| Formula | Space group | System | Functional | Surface energy σ [J/m²] |
|---|---|---|---|---|
| Pt2Mo | Immm | (015) surface plane | r2SCAN | 2.54 |